First-principles data

| compound | space group | system | functional | remark | interstitial Br–vacancy binding energy without zero-point correction (positive = attractive) [eV] | Br–vacancy binding energy (relative to interstitial Br, positive for attraction, with r2SCAN ZPE correction) [eV] |
|---|---|---|---|---|---|---|
| W | Im3̄m, #229 | Br–vacancy complex, Br at a site neighboring 14 W | RPBE on rescaled r2SCAN geometries | not checked against measurements; the small cell strains the interstitial, raising its energy | 9.51 | 9.55 |